Relaxed structures from a DFT study of the aqueous cleavage of the Hf-O bond of Hf(OH)3-OSi(OH)3 (a cluster model of a silicate of Hf) by F⁻; 3 further explicit waters

They can include metastable forms and fragments. Learned potentials proposed many of the starting structures.

The reactants' complex (1 F, 12 H, 1 Hf, 10 O and 1 Si atoms, charge -1, singlet), relaxed in B3LYP-D4 in a continuum of water:
25
pbc="F F F"
O -0.394 -0.445 -2.876
Si -0.809 0.871 -1.989
O -2.423 0.905 -1.657
O -0.566 2.182 -2.967
O 0.006 0.93 -0.601
Hf -0.321 0.654 1.419
O -0.524 -0.15 3.268
O 0.224 2.482 2.092
O -2.316 1.012 1.046
F 0.391 -2.391 -1.379
O 1.87 0.002 1.406
O -0.646 -1.526 0.741
O 2.68 -1.463 -0.622
H -0.096 -1.238 -2.344
H -2.584 0.936 -0.675
H 0.271 2.219 -3.453
H -0.623 -1.049 3.603
H 0.418 3.229 1.51
H -3.006 0.671 1.632
H 2.205 -0.554 0.632
H 2.213 -0.407 2.215
H -0.594 -2.213 1.42
H -0.235 -1.909 -0.105
H 1.828 -1.846 -0.981
H 3.03 -0.904 -1.332
